When one impact of a neutral 15 eV He atom on bare W(100) (incident along the normal, on a line that passes 1.19 Å from W at the top and 1.11 Å from W 1.5 Å below the top, slab at 0 K, depths below the host's highest atom, negative above it) is calculated with r2SCAN molecular dynamics (remark: one trajectory, not a mean), the projectile–nearest-atom separation at 45.8 fs is 3.98 Å.
When one impact of a neutral 35 eV Ar atom on Si(100)-(2×1), with one Cl on each dimer atom (incident along the normal, aimed at a point 0.1 Å from the highest atom, which is Cl, on a line that passes 0.10 Å from Cl 1.9 Å above the top and 0.67 Å from Si at the top, slab at 0 K, depths below the host's highest atom, negative above it) is calculated with r2SCAN molecular dynamics (remark: one trajectory, not a mean), the projectile–nearest-atom separation at 66 fs is 3.57 Å, the projectile–nearest-atom separation at 105.4 fs is 3.41 Å, the projectile–nearest-atom separation at 147.4 fs is 3.44 Å, the projectile–nearest-atom separation at 189.4 fs is 3.68 Å and the projectile–nearest-atom separation at 228.4 fs is 4.05 Å.